Calculated properties

## thallous oxide (Tl2O) [R-3m, No. 166], two-dimensional crystal, 1 layer
r2SCAN+rVV10 results
calculated minimum direct band gap: 1.260 eV

## BeZn3SeS3 [R3m, No. 160]
PBEsol results
CBM effective mass: 0.23 m₀